Simulation summary

compound & space group & case & theory & remark & result \\
\hline
AbA-BcB-AbA-stacked 3-layer MoSe2 & - & stacking listed bottom to top, anions in uppercase & rev-vdW-DF2 & not checked against measurements & ΔV (electrostatic potential averaged over atomic sites, layer 2 − layer 1, counted from the bottom) -40.4 mV; ΔV (electrostatic potential averaged over atomic sites, layer 3 − layer 2, counted from the bottom) 40.4 mV \\
a-Ta2O5 with an OH site density of 4.7 sites/nm² & - & reaction MoCl5 → MoCl4* + Cl* at a full inhibitor layer of acetic acid (bound by AcOH + OH* → C2H3O2* + H2O; 3.9 per nm²), 1.27 nm² slab cell, gas phase at 10 Pa & transition-state theory on rev-vdW-DF2//r²SCAN+rVV10 & not checked against measurements; a lower path may exist; from a constrained structure, not a true saddle; one patch of a glass that a learned potential made; the reference layer relaxed to a lower form; the slab has a lower form; the top may be a constrained point on the way into the layer; with estimated vibrations & log10 of the rate constant from the adsorbed state in s⁻¹ at 400 °C 3.7 \\
P42/nmc tetragonal Hf0.5Zr0.5O2, Ca on 3.12% of cation sites, compensating O vacancies on 1.56% of O sites & - & lattice-matched to the polar phase's (111) plane under +2% biaxial strain, own minimum-energy orientation, cation disorder from a single Zr16Hf15CaO63 SQS & r²SCAN+rVV10 & the tetragonal cell is distorted, and is tetragonal only on average & ECN of O 3.3; average bond length of O 2.140 angstrom \\
rutile TiO2 & P42/mnm & Ba on Ti's site & r²SCAN with HSE06 band edges & the host's gap is unsure; the carriers probably lie mostly on the host's atoms & (0/2-) thermodynamic transition level above the valence band edge 1.17 eV; (0/2-) thermodynamic transition level below the conduction band edge 2.21 eV \\
gaseous CF3NF2 & - & name: pentafluoromethylamine & B2GP-PLYP-D3(BJ)//ωB97X-D3(BJ) & not checked against measurements & adiabatic electron affinity (anion strongly elongated) 1.74 eV; vertical detachment energy of the anion (strongly elongated geometry) 4.15 eV \\
amorphous InGaZnO4 & - & Zn atom (bonded to 4 O; 2.56 Å from the defect) at interstitial H (charge -1; as H on metal; nearest metals Zn at 1.7 Å, In at 1.9 Å, Zn at 2.6 Å, Zn at 3.4 Å and Ga at 3.4 Å) & r²SCAN & not checked against measurements; a learned potential made the glass; usually not the lowest form at this charge; without the cell's charged background, about 0.2 eV higher per unit of positive charge; with the core hole its sign may differ & initial-state ΔBE(Zn 1s) vs. the Zn mean in the defect-free film 0.06 eV; initial-state ΔBE(Zn 1s) vs. the same atom without the defect -0.02 eV \\
amorphous SiO2 surface bearing 4.1 OH groups per nm² & - & reaction O-H* + (O)2BCl* → (O)3B* + HCl (later ligand exchange; following O-H* + BCl3 → O-BCl2* + HCl and then O-H* + O-BCl2* → (O)2BCl* + HCl; the grafted B is bonded to two O of the surface), 1.45 nm² supercell & r²SCAN+rVV10 & not checked against measurements; may be largely strain; one patch of a glass that a learned potential made & reaction energy to the separated products 1.53 eV; ΔE(ads. products), pre-desorption reaction energy 1.25 eV; E_des (product) 0.28 eV \\
the reaction AlH3Cl* → AlH3* + Cl* on W(110) & - & - & RPBE//rev-vdW-DF2 & - & reaction barrier measured from the adsorbed reactant 0.67 eV \\